| crystal | space group | functional | formation enthalpy [eV per atom] | experimental value |
|---|---|---|---|---|
| In6Ni4Ca | I-42m | r²SCAN | -0.3 | - |
| Ni2MnMg3 | Fd-3m | r²SCAN | -0.2 | - |
| MnWO4 | P2/c | r²SCAN | -2.3 | formation enthalpy -1305.4 kJ/mol, or -2.2549 eV/atom (298 K) |
| Zr2YN3 | P-3m1 | r²SCAN | -2.0 | - |
| SnTa2C | P6_3/mmc | r²SCAN | -0.4 | - |
| NbKSI4 | C2 | HSE06 | -0.9 | - |
| Th3PN3 | R3m | r²SCAN | -1.9 | - |
| ZnCu2Sr2O2S2 | I4/mmm | HSEsol | -1.6 | - |
| MgSrRaP2 | Cmc2_1 | r²SCAN+rVV10 | -1.1 | - |
| PdCa4O6 | R-3c | r²SCAN+rVV10 | -2.6 | - |
| In3SbS6 | P2_1/m | r²SCAN+rVV10 | -0.6 | - |
| CuHf3N | Cmcm | r²SCAN | -0.9 | - |
| Cr2AgYO8 | I-4m2 | r²SCAN | -2.1 | - |
| CdSiAsP | Cc | r²SCAN | -0.2 | - |
| W3Zr3N | Fd-3m | r²SCAN | -0.6 | - |
| LiAsF6·H2O | Imma | r²SCAN+rVV10 | -2.2 | - |